With r2SCAN with semicore states, we obtain for an O atom (bonded to 3 In at 2.09 to 2.18 Å) in amorphous InGaZnO4 (a-InGaZnO4) (no defects, quench #8) (remark: such values missed their lab check; a learned potential made the glass) a ¹⁷O quadrupole coupling C_Q (eQV_zz/h) of 5.08 MHz.